We ran r2SCAN meta-GGA on a (113)-oriented tetragonal LuTaOs4Sn2 surface (P4/mmm, No. 123) and found that its surface energy σ is 2.30 J/m².